According to PBEsol, Sr2AuO2Br (R-3m) (remark: without LO-TO splitting) has a highest zone-center phonon of 595 cm-1.
At the r2SCAN level, BaZnOS (P63mc) (remark: without LO-TO splitting) shows a highest zone-center phonon of 607 cm-1.
At the PET-OMat-S (machine-learned potential) level, MgLaCu2P2 (P-3m1) (remark: without LO-TO splitting) shows a highest zone-center phonon of 309 cm-1.
According to HSE06, GeS2 (I-42d) (+1.5% biaxial strain in the (001) plane) (remark: without LO-TO splitting) has a highest zone-center phonon of 411 cm-1.
According to PBEsol, intermetallic SrPd$_2$In$_5$ (C2/m) (in the unit cell of SrCu$_2$In$_5$) (remark: without LO-TO splitting) has a highest zone-center phonon of 228 cm-1.
According to CHGNet 0.3.0 (machine-learned potential), CdHg$_5$Te$_6$ (cadmium mercury telluride) (P3m1) (+1.6% strain applied along the [0001] axis) (remark: without LO-TO splitting) has a highest zone-center phonon of 116 cm-1.
At the PET-OMat-S+D3(BJ) (machine-learned potential) level, MgAl$_2$Se$_4$ (magnesium aluminum selenide) (I-42m) (remark: without LO-TO splitting) shows a highest zone-center phonon of 415 cm-1.
At the MACE-MPA-0 (machine-learned potential) level, AsBa$_4$BiO$_8$ (Cmmm) (uniaxial [100] strain of +1.5%, laterally clamped) (remark: without LO-TO splitting) shows a highest zone-center phonon of 585 cm-1.
At the PBEsol level, AlAs$_4$B$_3$ (R3m) (remark: without LO-TO splitting) shows a highest zone-center phonon of 674 cm-1.
At the HSE06 level, Ta2Hf5 (I4/mmm) (remark: without LO-TO splitting) shows a highest zone-center phonon of 170 cm-1.
At the HSE06 level, ordered PbS$_{0.2}$Se$_{0.6}$Te$_{0.2}$ (I4mm) (remark: without LO-TO splitting) shows a highest zone-center phonon of 204 cm-1.
At the PET-OMat-S (machine-learned potential) level, intermetallic MgPt$_2$Ga (I4/mmm) (remark: without LO-TO splitting) shows a highest zone-center phonon of 292 cm-1.
At the PET-OMAD-S (machine-learned potential) level, AsIrSb (P2$_1$/c) (remark: without LO-TO splitting) shows a highest zone-center phonon of 292 cm-1.
At the PET-OMat-S (machine-learned potential) level, rock-salt ScP (Fm-3m) (remark: without LO-TO splitting) shows a highest zone-center phonon of 272 cm-1.
At the HISS level, Br$_2$CaClSbSr$_2$ (P4/mmm) (remark: without LO-TO splitting) shows a highest zone-center phonon of 198 cm-1.
At the vdW-DF-cx level, Na$_3$CrH$_6$ (sodium chromium hydride) (R-3) (remark: without LO-TO splitting) shows a highest zone-center phonon of 1652 cm-1.